PET-OMat-S+D3(BJ) (machine-learned potential) predicts that GaIn3Sb2As2 (Pmm2, No. 25) has a cell volume per atom of 30.2 Å³/atom.